r2SCAN meta-GGA predicts that TaMoMnFe3 in P63mc has a formation energy per atom of 0.03 eV atom⁻¹.